* CaF2-type CoSi2, wavelength: 555, thickness: 200: GGA-PBEsol smallest eigenvalue of the plasma frequency tensor 6.46 eV, ratio of the two largest principal plasma energies (smaller/larger) 1, power reflection coefficient at 555 nm 30 %, localised surface plasmon Q factor (−ε1/ε2) for 555 nm light 0.00, L* 61.8, a* -2
* AuGeTe (space group Pmn21), wavelength: 633, thickness: 10: r2SCAN meta-GGA smallest eigenvalue of the plasma frequency tensor 2.04 eV, ratio of the two largest principal plasma energies (smaller/larger) 0.76, spectral width of the transparent region above the lowest plasmon frequency 0.00 eV, power reflection coefficient at 633 nm 52 %, localised surface plasmon Q factor (−ε1/ε2) for 633 nm light 0.00, L* 78
* Pd2CuCd (space group P4/mmm), wavelength: 248, thickness: 10: r2SCAN meta-GGA smallest eigenvalue of the plasma frequency tensor 5.74 eV, ratio of the two largest principal plasma energies (smaller/larger) 0.95, power reflection coefficient at 248 nm 37 %, localised surface plasmon Q factor (−ε1/ε2) for 248 nm light 0.20, L* 82, a* 1
* Mn6Zn2CN (space group P4/mmm), wavelength: 633, thickness: 10: r2SCAN meta-GGA smallest eigenvalue of the plasma frequency tensor 2.65 eV, ratio of the two largest principal plasma energies (smaller/larger) 1, power reflection coefficient at 633 nm 46 %, localised surface plasmon Q factor (−ε1/ε2) for 633 nm light 0.00, L* 75, a* -1
* PrCu2Sn2 (space group No. 129), wavelength: 500, thickness: 10: r2SCAN meta-GGA smallest eigenvalue of the plasma frequency tensor 3.75 eV, ratio of the two largest principal plasma energies (smaller/larger) 1, power reflection coefficient at 500 nm 56 %, localised surface plasmon Q factor (−ε1/ε2) for 500 nm light 0.16, L* 79, a* -1
* Ni2InO4 (space group Fd-3m): r2SCAN meta-GGA smallest eigenvalue of the plasma frequency tensor 1.72 eV, ratio of the two largest principal plasma energies (smaller/larger) 1, solar absorptance of a flat surface 75 %, visible light transmittance of a film 10 nm thick 80 %, localised surface plasmon Q factor (−ε1/ε2) for 633 nm light 0.00, power reflection coefficient at 633 nm 14 %
* CuAsTe (space group Pnma), wavelength: 2500, thickness: 10: r2SCAN+rVV10 smallest eigenvalue of the plasma frequency tensor 1.76 eV, ratio of the two largest principal plasma energies (smaller/larger) 0.90, power reflection coefficient at 2500 nm 53 %, localised surface plasmon Q factor (−ε1/ε2) for 2500 nm light 0.05, L* 69, a* 1
* Bi4Sb3Te (space group No. 164), wavelength: 633, thickness: 10: r2SCAN+rVV10 smallest eigenvalue of the plasma frequency tensor 0.96 eV, ratio of the two largest principal plasma energies (smaller/larger) 1, power reflection coefficient at 633 nm 70 %, localised surface plasmon Q factor (−ε1/ε2) for 633 nm light 0.12, L* 89, a* -2
* rock-salt ThN (space group Fm-3m), wavelength: 633, thickness: 10: r2SCAN meta-GGA smallest eigenvalue of the plasma frequency tensor 6.67 eV, ratio of the two largest principal plasma energies (smaller/larger) 1, spectral width of the transparent region above the lowest plasmon frequency 0.00 eV, power reflection coefficient at 633 nm 67 %, localised surface plasmon Q factor (−ε1/ε2) for 633 nm light 1.31, L* 80
* Y3Bi2Te (space group No. 71): r2SCAN+rVV10 smallest eigenvalue of the plasma frequency tensor 3.75 eV, ratio of the two largest principal plasma energies (smaller/larger) 0.98, solar absorptance of a flat surface 62 %, visible light transmittance of a film 10 nm thick 39 %, localised surface plasmon Q factor (−ε1/ε2) for 1550 nm light 3.34, power reflection coefficient at 1550 nm 85 %
* Tb2Co3Ge5 (space group No. 72), wavelength: 633, thickness: 10: GGA-PBEsol smallest eigenvalue of the plasma frequency tensor 2.30 eV, ratio of the two largest principal plasma energies (smaller/larger) 0.92, power reflection coefficient at 633 nm 45 %, localised surface plasmon Q factor (−ε1/ε2) for 633 nm light 0.00, L* 74, a* -2
* ZrTiC (space group No. 74), wavelength: 633, thickness: 10: GGA-PBEsol smallest eigenvalue of the plasma frequency tensor 1.95 eV, ratio of the two largest principal plasma energies (smaller/larger) 0.91, power reflection coefficient at 633 nm 52 %, localised surface plasmon Q factor (−ε1/ε2) for 633 nm light 0.17, L* 71, a* 7